We ran r2SCAN with spin-orbit coupling on CaHfO3 (space group R3c) and found that its fraction of the CBM spin texture along a single axis (r2SCAN) is 50 %, its r²SCAN spin-splitting energy ΔE at the CBM is 78 meV, its conduction-band Δ_SO (r2SCAN+SOC) is 0.244 eV, its spin splitting at the top of the valence band with the r2SCAN meta-GGA is 44 meV and its α_R (CBM, r2SCAN) is 0.43 eV Å. We ran r2SCAN with spin-orbit coupling on K3Pb2Sn4H3 (space group P31m) and found that its fraction of the CBM spin texture along a single axis (r2SCAN) is 50 %, its r²SCAN spin-splitting energy ΔE at the CBM is 91 meV, its spin splitting at the top of the valence band with the r2SCAN meta-GGA is 0.000 meV, its α_R (CBM, r2SCAN) is 3.37 eV Å and its α_R (VBM, r2SCAN) is 0.02 eV Å. When CuZnTeI (space group P3m1) is calculated with r2SCAN with spin-orbit coupling, the fraction of the CBM spin texture along a single axis (r2SCAN) is 50 %, the r²SCAN spin-splitting energy ΔE at the CBM is 0.000 meV, the spin splitting at the top of the valence band with the r2SCAN meta-GGA is 1 meV, the split-off energy Δ_0 at the VBM in r²SCAN is 0.465 eV and the linear spin-splitting coefficient at the conduction band minimum (r2SCAN) is 0.25 eV Å. We ran r2SCAN with spin-orbit coupling on PbHgSe2 (space group P3m1) and found that its fraction of the CBM spin texture along a single axis (r2SCAN) is 50 %, its r²SCAN spin-splitting energy ΔE at the CBM is 0.000 meV, its spin splitting at the top of the valence band with the r2SCAN meta-GGA is 24 meV, its α_R (CBM, r2SCAN) is 0.24 eV Å and its r2SCAN VBM valley splitting is 24 meV. We ran r2SCAN with spin-orbit coupling on half-Heusler YNiBi (space group F-43m) and found that its fraction of the CBM spin texture along a single axis (r2SCAN) is 50 %, its r²SCAN spin-splitting energy ΔE at the CBM is 28 meV, its spin splitting at the top of the valence band with the r2SCAN meta-GGA is 0.000 meV, its split-off energy Δ_0 at the VBM in r²SCAN is 0.463 eV and its α_R (CBM, r2SCAN) is 0.47 eV Å. We ran r2SCAN with spin-orbit coupling on WZ InP and found that its fraction of the CBM spin texture along a single axis (r2SCAN) is 50 %, its r²SCAN spin-splitting energy ΔE at the CBM is 0.000 meV, its spin splitting at the top of the valence band with the r2SCAN meta-GGA is 0.000 meV, its split-off energy Δ_0 at the VBM in r²SCAN is 0.093 eV and its α_R (CBM, r2SCAN) is 0.07 eV Å. We ran r2SCAN with spin-orbit coupling on Ag3TeBr (space group Cc) and found that its fraction of the CBM spin texture along a single axis (r2SCAN) is 55 % and its r2SCAN VBM valley splitting is 0.000 meV. When KSnBiAs2 (space group R3m) is calculated with r2SCAN with spin-orbit coupling, the fraction of the CBM spin texture along a single axis (r2SCAN) is 50 %, the r²SCAN spin-splitting energy ΔE at the CBM is 815 meV, the spin splitting at the top of the valence band with the r2SCAN meta-GGA is 92 meV, the α_R (CBM, r2SCAN) is 1.42 eV Å and the r2SCAN VBM valley splitting is 0.000 meV. We ran r2SCAN with spin-orbit coupling on TlSbSe2 (space group Cm) and found that its fraction of the CBM spin texture along a single axis (r2SCAN) is 57 %, its r²SCAN spin-splitting energy ΔE at the CBM is 147 meV, its spin splitting at the top of the valence band with the r2SCAN meta-GGA is 52 meV, its α_R (CBM, r2SCAN) is 0.79 eV Å and its r2SCAN VBM valley splitting is 0.000 meV. We ran r2SCAN with spin-orbit coupling on RbPb2SbTe (space group R3m) and found that its fraction of the CBM spin texture along a single axis (r2SCAN) is 50 % and its r2SCAN VBM valley splitting is 0.000 meV. When CdIn2Te3 (space group P3m1) is calculated with r2SCAN with spin-orbit coupling, the fraction of the CBM spin texture along a single axis (r2SCAN) is 50 %, the r²SCAN spin-splitting energy ΔE at the CBM is 22 meV, the fraction of the valence-band-edge spin texture along a single axis (r2SCAN) is 50 %, the spin splitting at the top of the valence band with the r2SCAN meta-GGA is 5 meV and the α_R (CBM, r2SCAN) is 0.92 eV Å. When LiPbF3 (space group R3c) is calculated with r2SCAN with spin-orbit coupling, the fraction of the CBM spin texture along a single axis (r2SCAN) is 75 % and the r2SCAN VBM valley splitting is 0.000 meV. When CdIn2Se4 (space group I-42m) is calculated with r2SCAN with spin-orbit coupling, the fraction of the CBM spin texture along a single axis (r2SCAN) is 50 %, the overall single-axis fraction of the CBM spin texture (r2SCAN) is 50 % and the r2SCAN VBM valley splitting is 0.000 meV. When NaPb2SbS4 (space group C2) is calculated with r2SCAN with spin-orbit coupling, the fraction of the CBM spin texture along a single axis (r2SCAN) is 100 %, the r²SCAN spin-splitting energy ΔE at the CBM is 104 meV, the fraction of the valence-band-edge spin texture along a single axis (r2SCAN) is 92 %, the spin splitting at the top of the valence band with the r2SCAN meta-GGA is 133 meV and the α_R (CBM, r2SCAN) is 2.07 eV Å. We ran r2SCAN with spin-orbit coupling on stannite Cu2ZnSiTe4 (space group I-42m) and found that its fraction of the CBM spin texture along a single axis (r2SCAN) is 64 %, its overall single-axis fraction of the CBM spin texture (r2SCAN) is 50 % and its r2SCAN VBM valley splitting is 0.000 meV. We ran r2SCAN with spin-orbit coupling on Pb4ZnTe5 (space group P3m1) and found that its fraction of the CBM spin texture along a single axis (r2SCAN) is 50 %, its r²SCAN spin-splitting energy ΔE at the CBM is 231 meV, its fraction of the valence-band-edge spin texture along a single axis (r2SCAN) is 50 %, its spin splitting at the top of the valence band with the r2SCAN meta-GGA is 278 meV and its linear spin-splitting coefficient at the conduction band minimum (r2SCAN) is 2.26 eV Å. We ran r2SCAN with spin-orbit coupling on CaGaSiH (space group P3m1) and found that its fraction of the CBM spin texture along a single axis (r2SCAN) is 99 %, its r²SCAN spin-splitting energy ΔE at the CBM is 1 meV, its fraction of the valence-band-edge spin texture along a single axis (r2SCAN) is 50 %, its spin splitting at the top of the valence band with the r2SCAN meta-GGA is 0.000 meV and its α_R (CBM, r2SCAN) is 0.18 eV Å. When TlPb2S2F (space group P3m1) is calculated with r2SCAN with spin-orbit coupling, the fraction of the CBM spin texture along a single axis (r2SCAN) is 97 % and the r2SCAN VBM valley splitting is 0.000 meV.